{"formula": "Te", "sg": "Pm-3m", "xc": "PET-OMat-S (machine-learned potential)", "relative energy E_rel (reference: C2/m structure) [meV/atom]": 9.72}
{"formula": "A-type Gd2O3", "xc": "rigid-ion Morse (force field)", "relative energy E_rel (reference: C2/m structure) [meV/atom]": 66.16}
{"formula": "GaScO3", "sg": "Pnma", "xc": "rSCAN", "remark": "doubtful: it includes the strain energy of another functional's geometry", "relative energy E_rel (reference: C2/m structure) [meV/atom]": -40.69}
{"formula": "CaIrO3-type Ga2O3", "sg": "Cmcm", "xc": "RPBE", "remark": "doubtful: it includes the strain energy of another functional's geometry", "relative energy E_rel (reference: C2/m structure) [meV/atom]": 232.3}
{"formula": "ε-TiO", "xc": "RPBE", "remark": "doubtful: it includes the strain energy of another functional's geometry", "relative energy E_rel (reference: C2/m structure) [meV/atom]": -36.38}
{"formula": "HfZrO4", "sg": "Cmmm", "xc": "GGA-PBEsol", "relative energy E_rel (reference: C2/m structure) [meV/atom]": 20.32}
{"formula": "ordered Mg0.75Zn0.25O", "sg": "Pm-3m", "xc": "GGA-PBE", "relative energy E_rel (reference: C2/m structure) [meV/atom]": 0.55}
{"formula": "CuTi", "sg": "P4/mmm", "xc": "LDA", "remark": "doubtful: it includes the strain energy of another functional's geometry", "relative energy E_rel (reference: C2/m structure) [meV/atom]": -67.76}